DFT results

monoclinic ZrO2 (P21/c), Ga on Zr's site next to a vacancy of O, charge +1, on the O site with 3 Zr at 2.05 to 2.16 Å by r2SCAN meta-GGA (remark: such values missed their lab check, which had only other elements) → initial-state Zr 3d BE shift vs. pristine bulk (one atom, 2.7 Å from defect center) 0.37 eV, initial-state Zr 3d BE shift vs. pristine bulk (one atom, 2.8 Å from defect center) 0.29 eV, initial-state Zr 3d BE shift vs. pristine bulk (one atom, 3.7 Å from defect center) 0.38 eV, initial-state Zr 3d BE shift vs. pristine bulk (one atom at 4.0 Å from the defect center, lower-valued of 2 distinct environments there) 0.03 eV, initial-state Zr 3d core-level binding energy shift relative to the pristine crystal for an atom 4.0 Å from the defect center (higher value of 2 inequivalent site types at that distance) 0.38 eV